DFT results

Task: estimate the r2SCAN result for Fe2 Ir1 Ru1 Sn4 Sr2 (space group C222) (in the unit cell of Sr2IrRuFe2Ge4) (remark: doubtful).
Answer: lowest optical phonon at the zone centre (negative if imaginary) -60.16 cm⁻¹